Calculations on Cl substituting for Al at the metastable form of the Σ5 (310)[001] symmetric tilt grain boundary in θ-CuAl2 (one solute atom per 0.91 nm²) with r²SCAN (remark: not checked against measurements; a lower structure may exist; the solute relaxes over 1 Å off that site) yield a solute segregation energy to the energetically preferred site from a substitutional site in bulk CuAl₂ (negative if bound) of -1.87 eV.